At the r2SCAN+U+rVV10 level, CsCr2Cl4F3 [I41/amd, #141] shows a volumetric mass density of 3.54 g/cc and an energy relative to competing phases of 132 meV atom⁻¹.